HSE06-D3(BJ)//r²SCAN+rVV10 with a CCSD(T) cluster correction predicts that the etch step (*CH2)SiF(CH3)2 + HF(g) + NH3(g) → *CH3 + NH3(g) + SiF2(CH3)2(g) (HF breaking the last Si-C back bond, with NH3 as the proton's relay) on hydroxylated α-cristobalite SiO₂(101) (4.9 OH/nm², single silanols) (1.63 nm² surface cell) (remark: not checked against measurements; a proton is already shared or passed in the adsorbed state) has a co-adsorption energy of the two reactant molecules (negative if bound) of -1.34 eV.
r²SCAN+rVV10 predicts that the etch step (*N)2(*NH)SiF + HF(g) + HF(g) → (*N)(*NH)SiF2 + *NH + HF(g) (HF breaking the Si-N back bond (to *N), with a second HF as the proton's relay) on β-Si₃N₄(0001) surface with 6.0 NH₂ and 6.0 NH groups per nm² (1.50 nm² surface cell) (remark: not checked against measurements; a proton is already shared or passed in the adsorbed state) has a co-adsorption energy of both molecules before reaction (negative if bound) of -1.72 eV.
rev-vdW-DF2//r²SCAN+rVV10 predicts that the etch step (*Ge)2Ge(OH)2 + H2O(g) + NH3(g) → (*Ge)Ge(OH)3 + *GeH + NH3(g) (H2O breaking the Ge-Ge back bond, with NH3 as the proton's relay; once the site has reacted with 1 H2O) on Ge(111), with one H on each top Ge atom (1.25 nm² cell) (remark: not checked against measurements) has a co-adsorption energy of the two reactant molecules (negative if bound) of -0.94 eV, a reaction energy from separated reactants to separated products of 0.28 eV, a final-state energy relative to the separated reactants (products still adsorbed) of 0.09 eV and an energy required to desorb the volatile reaction product of 0.20 eV.
HSE06-D3(BJ)//r²SCAN+rVV10 gives the etch step (*GeH)(*Si)2Si(OH) + HF(g) + HF(g) → (*GeH)(*Si)2SiF + HF(g) + H2O(g) (HF replacing OH, with a second HF as the proton's relay) on Si₀.₅Ge₀.₅(100) with Si–OH and Ge–H on every dimer, alternating between the two sides of the row (Si site, nearest neighbors before the step: O 1.66 Å, Si 2.35 Å, Si 2.36 Å, Ge 2.47 Å, bond broken: 1.66 Å, cell area: 1.22 nm²) (remark: not checked against measurements; one random arrangement of the alloy) a co-adsorption energy of the two reactant molecules (negative if bound) of -1.32 eV, a reaction energy from separated reactants to separated products of -0.36 eV, a final-state energy relative to the separated reactants (products still adsorbed) of -1.11 eV and a total desorption energy of the two gaseous products of 0.75 eV.
RPBE//r²SCAN+rVV10 predicts that the etch step *GaCl + *N + HF(g) + HF(g) → *GaCl-F + *N-H + HF(g), where F is shared with Ga and Ga (HF splitting its H-F bond over GaCl and N, with a second HF as the proton's relay) on GaN(0001) with 75 % Cl coverage relative to top-layer Ga (at one NGa₄ unit with initial-state N–Ga distances of 1.93, 1.94, 1.95 and 1.98 Å, lateral cell area 1.05 nm²) (remark: not checked against measurements; other bonds change too; the polar slab has an unscreened field) has a co-adsorption energy of both molecules before reaction (negative if bound) of 0.29 eV and an overall reaction energy at the most favorable site found, separated reactants to separated products of 1.27 eV.